compound; symmetry; method; result
LiEuP3O9; P-1; DFT-r2SCAN; "first-neighbor distance r(P–O) 1.49 Å; first-neighbor distance r(Li–O) 1.96 Å; first-neighbor distance r(Eu–O) 2.48 Å"
HfVGa; I4/mmm; DFT-r2SCAN; "first-neighbor distance r(V–Ga) 2.66 Å; first-neighbor distance r(V–V) 2.66 Å; first-neighbor distance r(Hf–Ga) 2.74 Å"
Tl3Ac2NpTe6; C2/m; r²SCAN+rVV10; "first-neighbor distance r(Np–Te) 3.19 Å; first-neighbor distance r(Ac–Te) 3.32 Å; first-neighbor distance r(Tl–Te) 3.45 Å"
C16H28MnN10O10; P-1; r²SCAN+rVV10; "first-neighbor distance r(O–H) 0.97 Å; first-neighbor distance r(C–H) 1.08 Å; first-neighbor distance r(C–O) 1.25 Å; first-neighbor distance r(N–N) 1.31 Å; first-neighbor distance r(C–N) 1.32 Å; first-neighbor distance r(Mn–O) 2.16 Å"